## half-Heusler HfIrAs
HSE06 with spin-orbit coupling results
separation of the Weyl points nearest the Fermi level by HSE06: 0.00 Å⁻¹
log10 of the conduction electrons per cm³ at 300 K by HSE06: 17.9